First-principles data

Q: What does PBEsol give for Ga substituting for Si (site 1 of 4) in HfSiC2 (space group Cm, #8) (1 in every 12 substituted)?
A: The a-axis lattice constant is 5.739 angstrom, the unit-cell parameter b is 3.313 angstrom, the c lattice constant is 22.15 angstrom and the atomic volume change ΔΩ/Ω0 is 0.626 %.